DFT results

Calculations on an O atom (bonded to 1 In and 4 Zn; 3.52 Å from the defect) at an O vacancy (charge 0; the missing O was bonded to 2 In and 1 Zn; nearest metals Zn at 1.6 Å, In at 1.9 Å, In at 1.9 Å, Ga at 3.3 Å and Zn at 3.6 Å) in a-InGaZnO4 (cooling rate 3 K/ps) with HSE06 on r²SCAN geometries (remark: such values missed their lab check; a learned potential made the glass) yield a ¹⁷O NMR quadrupolar coupling parameter C_Q of -2.53 MHz.